Computed values

amorphous Ga-Zn mixed oxide with a molar Ga-to-Zn ratio of 5:1, Ga atom (bonded to 5 O; 3.70 Å from the defect) at an O vacancy (charge 0; the missing O was bonded to 2 Ga and 1 Zn; nearest metals Ga at 1.6 Å, Ga at 1.6 Å, Zn at 2.3 Å, Ga at 2.9 Å and Ga at 3.2 Å)
functional: r²SCAN
remark: such values missed their lab check; a learned potential made the glass
⁷¹Ga QCC (C_Q): 8.6 MHz
electric-field-gradient (EFG) asymmetry η: 0.84

amorphous In-Ga oxide (In:Ga = 1:5), Ga atom (bonded to 5 O; 2.52 Å from the defect) at interstitial H (charge +1; as a hydroxyl; nearest metals Ga at 2.4 Å, Ga at 2.5 Å, Ga at 2.9 Å, In at 3.0 Å and Ga at 3.1 Å)
functional: LAK on r²SCAN geometries
remark: such values missed their lab check; a learned potential made the glass; includes a lasting rearrangement of the glass
⁷¹Ga QCC (C_Q): 22.2 MHz